Computed values

formula; space group; case; theory; remark; result
3C-SiC; F-43m; Te on C's site, charge +1, 1 unpaired electron, no free-carrier scattering; r2SCAN + T-matrix and Boltzmann transport; "this method missed its lab check on dopants that give free carriers; the defect's scattering is probably a little low; leaves out scattering by the defect's spin or reorientation; may not be converged in the phonon mesh"; "lattice thermal conductivity at room temperature for a defect concentration of 1 × 10¹⁷ cm⁻³ 499 W/(m·K); kL (300 K, defect conc. 1e18 cm⁻³) 469 W/(m·K); lattice heat conductivity for 1 × 10¹⁹ defects per cubic centimeter at room temperature 371 W/(m·K); κ_latt(300 K) at a defect concentration of 1×10²⁰ cm⁻³ 182 W/(m·K)"
gas-phase reaction Al(CH3CH(CH2)CH3)2(iPr-amd) → Al(CH3CH(CH2)CH3)2 + iPr-amd; -; iPr-amd: N,N'-diisopropylacetamidinate; PBE0-D3(BJ); not checked against measurements; "reaction enthalpy at 298 K 495.8 kJ/mol; reaction entropy change, ΔSr, at 298 K and 1 bar 225 J/(mol K)"